Simulation summary

At the DFT (PBEsol) level, a neutral native bromine interstitial in CdYCsBr$_{6}$ [P312] (27-atom cell) shows a net spin magnetic moment per cell of 1 Bohr magnetons and a maximum local spin moment of 0.396 Bohr magnetons.